When Hf₂S in #194 is calculated with AM05 (remark: without LO-TO splitting), the top zone-centre optical mode is 326 cm-1.
When ZrInSn₂ in #123 is calculated with PET-OMAD-S (machine-learned potential) (remark: without LO-TO splitting), the top zone-centre optical mode is 161 cm-1.
We ran PET-MAD-S 1.6 (machine-learned potential) on ScGa₂AlN₄ in #65 (+3% (010) biaxial strain) (remark: without LO-TO splitting) and found that its top zone-centre optical mode is 712 cm-1.
When InAl₃P₂Sb₂ in #160 ((0001) plane strained biaxially by +1.5%, remaining dimensions unchanged) is calculated with r²SCAN (remark: without LO-TO splitting), the top zone-centre optical mode is 425 cm-1.
When Cs₂Mg₃Zr₂S₈ in #2 is calculated with r²SCAN (remark: without LO-TO splitting), the top zone-centre optical mode is 393 cm-1.
We ran r²SCAN on Ti₄Bi₂Sb₅As in #38 (-2.4% (010) biaxial strain) (remark: without LO-TO splitting) and found that its top zone-centre optical mode is 293 cm-1.
We ran r²SCAN on CsK₂Ag₂H₅ in #12 (at the lattice parameters of CsK₂Na₂H₅) (remark: without LO-TO splitting) and found that its top zone-centre optical mode is 1334 cm-1.
When WTlOBr₄ in #12 is calculated with rVV10 (remark: without LO-TO splitting), the top zone-centre optical mode is 474 cm-1.
We ran HSE12s on La₃YO in #221 (P = 0.5 GPa) (remark: without LO-TO splitting) and found that its top zone-centre optical mode is 267 cm-1.
When Ti3Pt in Pm-3n (+1% biaxial strain in the (111) plane) is calculated with HSE06 (remark: without LO-TO splitting), the top zone-centre optical mode is 307 cm-1.
We ran PBEsol on TaNb₂Sb₃ in #109 (remark: without LO-TO splitting) and found that its top zone-centre optical mode is 244 cm-1.
When InAl2PAs2 in Imm2 is calculated with PBEsol (remark: without LO-TO splitting), the top zone-centre optical mode is 425 cm-1.